Computed values

Q: What does PBE give for VSn$_3$S$_4$Se$_4$ (space group P-3m1, trigonal)?
A: The calculated band gap is 0.00 eV.